In4HfTiSe6 (space group Pm); rev-vdW-DF2; formation enthalpy: -0.78 eV/atom
CsPbInCl6 (space group P312); vdW-DF3-opt2; calculated widest DOS gap near the Fermi level E_F: 3.232 eV; calculated electronic gap between occupied and empty levels: 3.232 eV
mercury tungstate (HgWO4) (space group C2/c); DFT-LDA; calculated widest DOS gap near the Fermi level E_F: 2.384 eV; calculated electronic gap between occupied and empty levels: 2.384 eV
Mo2Sb3 (space group C2/m); r2SCAN meta-GGA; mean Mo–neighbor distance (8 nearest neighbors): 2.811 Å
Zr6BiSb (space group Pm-3), neutral Bi-on-Sb antisite, 32-atom cell, from the pure elements; DFT-LDA (remark: doubtful: it includes the strain energy of another functional's geometry); formation energy: 0.60 eV
Fr2MnCl4 (space group I4/mmm), point defect S_Cl (next to 1 Mn), site fraction 1/16; r2SCAN meta-GGA; cell spin magnetic moment: 1 μ_B; largest local magnetic moment (spin contribution): 4.527 μ_B
RbCaVCl6 (space group P312), neutral Rb interstitial, 27-atom cell, from the pure elements; DFT (PBEsol); formation energy: -2.25 eV
Cu7In6 (10-11) (space group R-3m), slab thickness = 13.3 Å; r²SCAN+D3(BJ)-ATM; calculated band gap: 0.00 eV
TiMo2TaSi4 (space group Pmm2), neutral point defect Mo_Ti, 32-atom supercell, elemental reference states; HSE06 hybrid DFT (remark: doubtful: it includes the strain energy of another functional's geometry); formation energy: 1.14 eV
Fe5Pt4Pd (110) (space group P4/mmm), slab thickness = 3.8 Å; r2SCAN meta-GGA; calculated band gap: 0.00 eV
Y3Si2 (space group P4/mbm), point defect La_Y (4-fold site), site fraction 1/18; r2SCAN meta-GGA (remark: doubtful: it includes the strain energy of another functional's geometry); energy of substitution: 0.78 eV
ordered GeTe0.75Se0.25 (space group Pm-3m); r²SCAN+rVV10; G_VRH: 47.54 GPa; polycrystalline Young's modulus (Hill): 111.2 GPa; Poisson's ratio (Voigt–Reuss–Hill average): 0.169; longitudinal wave speed c_L in a polycrystal: 4.390 km/s; transverse wave speed c_T in a polycrystalline solid: 2.770 km/s; Θ_D (elastic): 309.5 K